Simulation summary

With HSE06 ΔSCF, we obtain for a Hf atom (bonded to 7 O at 1.99 to 2.43 Å; 2.7 Å from the defect's centre; 1.0 Å into the amorphous HfO2 from the interface) at interstitial H (charge +1; 0.7 Å into the amorphous HfO2 from the interface) in a stack of HfO₂ on Al₂O₃ (both amorphous) (remark: atoms' shifts narrowly missed their lab check; one small model of the interface; includes a wider rearrangement of the stack; the frozen core made Hf's shifts 21% too large in test molecules) a Hf 4f core-level shift relative to the same atom in the defect-free structure of 0.28 eV.